Calculations on the Langmuir–Hinshelwood step cyclo[CCHCHCHCHCH](a) + O(a) → cyclo[CCCHCHCHCH](a) + OH(a) over Mo(321) with r2SCAN+rVV10//rev-vdW-DF2 (remark: the same calculation in rev-vdW-DF2 missed its lab check) yield an Ea relative to separately adsorbed reactants of 1.23 eV.
Calculations on CH3C(O)NCH2* + O* -> CH3C(O)NCH* + OH* on Ru (0001) with RPBE//rev-vdW-DF2 yield an Ea relative to separately adsorbed reactants of 1.68 eV.
With rev-vdW-DF2, we obtain for the reaction Rh(cod)(Cp)* + O* → Rh(cod)* + cyclo[CH(O)CHCHCHCH]* on Rh(111) precovered with 7.6 O per nm² (1.57 nm² cell, cod: 1,5-cyclooctadiene) (remark: this method missed its lab check on clean surfaces' barriers; the layer rearranges into a higher form than its reference, and a lower one may exist; the barrier may be too high, as the path starts above the reactants' lowest state; the search may have missed a lower arrangement of the layer; the barrier may be too low, as DFT didn't follow the whole path; the path may rise further; only an estimate, as no saddle converged) an Ea relative to separately adsorbed reactants of 1.80 eV.
Calculations on CH2* + O* -> CH* + OH* on Ir (211) with RPBE//rev-vdW-DF2 yield an Ea relative to separately adsorbed reactants of 1.91 eV.